Crystal  Symmetry  Case  Theory  Result
LiMgAuSn  F-43m, #216  -  DFT (LDA)  DOS within ~0.2 eV of EF 0.168 states/eV per atom
Sn4CSi3  Pmm2, #25  -  PET-OMat-S (machine-learned potential)  Debye temperature from elastic constants 292.3 K
ordered Si0.5Ge0.5  Amm2, #38  -  DFT-PBE  unit-cell parameter a 3.972 Å; cell parameter along the b axis 7.934 Å; cell parameter along the c axis 11.22 Å; volumetric mass density 3.785 g/cm3; average nearest-neighbor distance ⟨dNN⟩ 2.405 Å; distance from silicon to the closest atom in its first coordination shell 2.376 Å
ordered GeS0.25Se0.25Te0.5  Pm, #6  -  rVV10  ΔHf -0.18 eV atom⁻¹
MgNbO3  Pm-3m, #221  -  DFT-PBE  DOS within ~0.2 eV of EF 0.281 states/eV per atom
CdZn4Te5  I-4m2  +1.5% biaxial strain in the (001) plane  DFT-PBE  energy relative to the unstrained structure 2.131 meV per atom; avg. in-plane stress (+ = tension) 0.793 GPa
orthorhombic Ca2Si  Pnma  -  DFT-PBEsol  cell volume per atom 26.6 Å3/atom
Fe2CoNi5  Pmmm, #47  ε_biax = -1.6% in the (100) plane  DFT-PBEsol  DOS within ~0.2 eV of EF 0.659 states/eV per atom; near-EF spin polarization -54.79 %; largest local magnetic moment (spin contribution) 2.741 μB; energy relative to the unstrained structure 5.337 meV per atom; avg. in-plane stress (+ = tension) -5.202 GPa